With r2SCAN+rVV10, we obtain for KScBr4 (space group No. 15) an electron density-of-states effective mass of 6.7 m0, a conduction band effective density of states N_c at room temperature of 4.4e+20 per cm³, a gap to the next-higher conduction band of 0.00 eV, a hole effective mass of 2.7 m0, a valence band DOS mass of 5.4 m0 and a N_v at room temperature of 3.2e+20 per cm³. With r2SCAN+rVV10, we obtain for K2BaSnTe4 (space group No. 121) an electron density-of-states effective mass of 0.39 m0, a conduction band effective density of states N_c at room temperature of 6.1e+18 per cm³, a gap to the next-higher conduction band of 1.57 eV, a hole effective mass of 0.92 m0, a valence band DOS mass of 1.2 m0 and a N_v at room temperature of 3.2e+19 per cm³. With r2SCAN, we obtain for La4Cu4O4Se3S (space group No. 99) an electron density-of-states effective mass of 0.80 m0, a conduction band effective density of states N_c at room temperature of 1.8e+19 per cm³, a gap to the next-higher conduction band of 0.25 eV, a hole effective mass of 0.95 m0, a valence band DOS mass of 2.1 m0 and a N_v at room temperature of 7.8e+19 per cm³. With r2SCAN+U, we obtain for CaCo2(PO4)2 (space group No. 2) an electron density-of-states effective mass of 20 m0, a conduction band effective density of states N_c at room temperature of 2.3e+21 per cm³, a CB1–CB2 separation within the CBM spin channel of 0.07 eV, an energy of the opposite-spin conduction band minimum above the CBM of 0.35 eV, a hole effective mass of 27 m0 and a valence band DOS mass of 13 m0. With r2SCAN+rVV10, we obtain for C12H10Br2O6 (space group No. 14) an electron density-of-states effective mass of 5.8 m0, a conduction band effective density of states N_c at room temperature of 3.5e+20 per cm³, a gap to the next-higher conduction band of 0.00 eV, a hole effective mass of 5.3 m0, a valence band DOS mass of 6.9 m0 and a N_v at room temperature of 4.5e+20 per cm³. With r2SCAN, we obtain for CdMnGa4S8 (space group No. 81) an electron density-of-states effective mass of 0.42 m0, a conduction band effective density of states N_c at room temperature of 6.9e+18 per cm³, a CB1–CB2 separation within the CBM spin channel of 0.32 eV, a hole effective mass of 6.8 m0, a valence band DOS mass of 8.2 m0 and a N_v at room temperature of 5.9e+20 per cm³. With r2SCAN, we obtain for Re4Ge7 (space group No. 116) an electron density-of-states effective mass of 4.2 m0, a conduction band effective density of states N_c at room temperature of 2.2e+20 per cm³, a gap to the next-higher conduction band of 0.00 eV, a hole effective mass of 1.1 m0, a valence band DOS mass of 1.3 m0 and a N_v at room temperature of 3.6e+19 per cm³. Calculations on AmGe(PO4)2 (space group No. 12) with r2SCAN yield an electron density-of-states effective mass of 0.30 m0, a conduction band effective density of states N_c at room temperature of 4.1e+18 per cm³, a CB1–CB2 separation within the CBM spin channel of 1.55 eV, an energy of the opposite-spin conduction band minimum above the CBM of 0.21 eV, a hole effective mass of 39 m0 and a valence band DOS mass of 23 m0. Calculations on KAgCl4 (space group No. 15) with r2SCAN+rVV10 yield an electron density-of-states effective mass of 9.4 m0, a conduction band effective density of states N_c at room temperature of 7.3e+20 per cm³, a gap to the next-higher conduction band of 0.00 eV, a hole effective mass of 3.4 m0, a valence band DOS mass of 8.3 m0 and a N_v at room temperature of 6e+20 per cm³. With r2SCAN, we obtain for NaTiVS4 (space group No. 8) an electron density-of-states effective mass of 1.2 m0, a conduction band effective density of states N_c at room temperature of 3.4e+19 per cm³, a CB1–CB2 separation within the CBM spin channel of 0.11 eV, a hole effective mass of 1.3 m0, a valence band DOS mass of 4.8 m0 and a N_v at room temperature of 2.6e+20 per cm³. Calculations on TlMnH2Cl8 (space group C2/m) with r2SCAN+U+rVV10 yield an electron density-of-states effective mass of 18 m0, a conduction band effective density of states N_c at room temperature of 2e+21 per cm³, a CB1–CB2 separation within the CBM spin channel of 0.76 eV, a valence band DOS mass of 18 m0, a N_v at room temperature of 1.9e+21 per cm³ and a VB1–VB2 splitting in the spin channel of the VBM of 0.21 eV. Calculations on ScPaGeO6 (space group No. 163) with r2SCAN yield an electron density-of-states effective mass of 29 m0, a conduction band effective density of states N_c at room temperature of 4e+21 per cm³, a gap to the next-higher conduction band of 0.00 eV, a hole effective mass of 2.9 m0, a valence band DOS mass of 8.8 m0 and a N_v at room temperature of 6.6e+20 per cm³. With r2SCAN+rVV10, we obtain for zinc acetate dihydrate (space group No. 15) an electron density-of-states effective mass of 7.7 m0, a conduction band effective density of states N_c at room temperature of 5.4e+20 per cm³, a gap to the next-higher conduction band of 0.00 eV, a hole effective mass of 16 m0, a valence band DOS mass of 23 m0 and a N_v at room temperature of 2.7e+21 per cm³. Calculations on Sr3Bi2Te2S4 (space group R-3m) with r2SCAN+rVV10 yield an electron density-of-states effective mass of 0.33 m0, a conduction band effective density of states N_c at room temperature of 4.8e+18 per cm³, a gap to the next-higher conduction band of 0.19 eV, a hole effective mass of 1.5 m0, a valence band DOS mass of 1.2 m0 and a N_v at room temperature of 3.2e+19 per cm³. Calculations on CsUBS4 (space group No. 11) with r2SCAN yield an electron density-of-states effective mass of 3.6 m0, a conduction band effective density of states N_c at room temperature of 1.7e+20 per cm³, a CB1–CB2 separation within the CBM spin channel of 0.06 eV, an energy of the opposite-spin conduction band minimum above the CBM of 0.85 eV, a hole effective mass of 11 m0 and a valence band DOS mass of 12 m0. Calculations on CeYO2I2 (space group No. 99) with r2SCAN+rVV10 yield an electron density-of-states effective mass of 3.4 m0, a conduction band effective density of states N_c at room temperature of 1.6e+20 per cm³, a CB1–CB2 separation within the CBM spin channel of 0.14 eV, a valence band DOS mass of 20 m0, a N_v at room temperature of 2.3e+21 per cm³ and a VB1–VB2 splitting in the spin channel of the VBM of 2.32 eV.